formula  space group  system  method  result
ilmenite-type LiNbO3  -  Cl_i center  r2SCAN  E_b of one added Cl atom -3.29 eV; relaxation volume of one Cl interstitial 32.8 Å3; change in total magnetization of the cell upon insertion of one Cl atom 1 μ_B
orthorhombic BaYCuS3  Cmcm, no. 63  -  r2SCAN+rVV10  E_f -2.02 eV per atom